Calculated properties

With mBEEF, we obtain for the (110) surface of MgLa3Al2 (space group P4/mmm) (10.6 Å film) a density of states N(E) averaged over approximately E_F ± 0.2 eV of 0.827 states/eV per atom.
With vdW-DF2, we obtain for Ge1 Mn1 Sc1 (space group P4/nmm) a density of states N(E) averaged over approximately E_F ± 0.2 eV of 0.678 states/eV per atom, a degree of spin polarisation around E_F of -14.92 % and a largest on-site spin moment of 2.099 μ_B.
Calculations on the Ag5 Al3 (100) surface (space group C2/m) (13.9 Å thick film) with HSE06 hybrid DFT yield a density of states N(E) averaged over approximately E_F ± 0.2 eV of 0.252 states/eV per atom.
Calculations on the Al4 Co5 Ga1 (101) surface (space group P4/mmm) (11.1 Å thick film) with DFT (PBEsol) yield a density of states N(E) averaged over approximately E_F ± 0.2 eV of 0.602 states/eV per atom, a degree of spin polarisation around E_F of -19.06 % and a largest on-site spin moment of 1.359 μ_B.
Calculations on the Ni1 P2 Zr2 (10-10) surface (space group P63/mmc) (9.7 Å thick film) with r2SCAN+SOC yield a density of states N(E) averaged over approximately E_F ± 0.2 eV of 0.392 states/eV per atom.
Calculations on the Hf1 Mo4 Ta5 (101) surface (space group P4/mmm) (9.5 Å thick film) with DFT (PBEsol) yield a density of states N(E) averaged over approximately E_F ± 0.2 eV of 1.060 states/eV per atom.
Calculations on the Al1 N2 Ti1 (11-20) surface (space group R-3m) (4.3 Å thick film) with DFT (PBEsol) yield a density of states N(E) averaged over approximately E_F ± 0.2 eV of 0.610 states/eV per atom.
Calculations on the B2 Mo1 Sc1 (010) surface (space group Amm2) (9.7 Å thick film) with MVS yield a density of states N(E) averaged over approximately E_F ± 0.2 eV of 0.567 states/eV per atom.
Calculations on the In1 Nb1 Zr2 (110) surface (space group P4/mmm) (9.9 Å thick film) with LDA (VWN) yield a density of states N(E) averaged over approximately E_F ± 0.2 eV of 1.332 states/eV per atom.
Calculations on the Ni4 Pd4 Pt1 (100) surface (space group I4/mmm) (8.0 Å thick film) with DFT (PBEsol) yield a density of states N(E) averaged over approximately E_F ± 0.2 eV of 1.636 states/eV per atom, a degree of spin polarisation around E_F of -67.78 % and a largest on-site spin moment of 0.920 μ_B.
Calculations on C40 TaGe2 (space group P6422) with MVS yield a density of states N(E) averaged over approximately E_F ± 0.2 eV of 0.318 states/eV per atom.
Calculations on the Al1 S2 Sn1 (11-20) surface (space group R-3m) (5.2 Å thick film) with BLYP yield a density of states N(E) averaged over approximately E_F ± 0.2 eV of 0.401 states/eV per atom.
Calculations on the Al1 Hf2 N1 (11-20) surface (space group R-3m) (7.9 Å thick film) with SOGGA yield a density of states N(E) averaged over approximately E_F ± 0.2 eV of 0.531 states/eV per atom.
With TM, we obtain for the Ca3 Zn4 (010) surface (space group Immm) (4.4 Å thick film) a density of states N(E) averaged over approximately E_F ± 0.2 eV of 0.702 states/eV per atom.
With HSE06 hybrid DFT, we obtain for SmMnSi (space group P4/nmm) a density of states N(E) averaged over approximately E_F ± 0.2 eV of 0.468 states/eV per atom, a degree of spin polarisation around E_F of 12.69 % and a largest on-site spin moment of 5.869 μ_B.
Calculations on the Al1 Co6 Ga5 (010) surface (space group Cmmm) (6.0 Å thick film) with r2SCAN meta-GGA yield a density of states N(E) averaged over approximately E_F ± 0.2 eV of 0.781 states/eV per atom.